Calculated properties

Q: What does r²SCAN give for RhGa2In (I-4m2)?
A: The density of states within about 0.2 eV of the Fermi energy is 0.598 states/eV per atom, the average Fermi velocity is 4.820 10⁵ m/s, the intraband plasma frequency ω_p (isotropic average) is 5.312 eV, the unscreened plasma energy in the basal plane is 5.720 eV, the c-axis Drude plasma frequency is 4.382 eV and the ρ × λ (directional average) is 10.32 10⁻¹⁶ Ω m².

Task: estimate the OFR2 result for TaNbMo (Imma, #74) (constrained to the ZrNbMo lattice).
Answer: density of states within about 0.2 eV of the Fermi energy 0.482 states/eV per atom

Q: What does r²SCAN give for IrNiGe (P4/nmm, #129)?
A: The density of states within about 0.2 eV of the Fermi energy is 0.890 states/eV per atom, the intraband plasma frequency ω_p (isotropic average) is 3.667 eV, the unscreened plasma energy in the basal plane is 3.531 eV, the c-axis Drude plasma frequency is 3.925 eV, the ρ × λ (directional average) is 10.54 10⁻¹⁶ Ω m² and the product of resistivity and electron mean free path in the ab plane is 11.64 10⁻¹⁶ Ω m².

Task: estimate the SCAN result for MgRuAgSi (F-43m, #216).
Answer: density of states within about 0.2 eV of the Fermi energy 0.443 states/eV per atom and average Fermi velocity 6.587 10⁵ m/s